formula; space group; theory; result
MnAl5F18; P-1; r²SCAN0; "volumetric mass density 3.19 g/cm³; energy relative to the most stable decomposition products 25 meV per atom"
CoSbTe2; Immm; r²SCAN+rVV10; "volumetric mass density 7.23 g/cm³; energy relative to the most stable decomposition products 142 meV per atom; cohesive energy 3.21 eV atom⁻¹; total DOS at the Fermi energy 0.29 per eV per atom"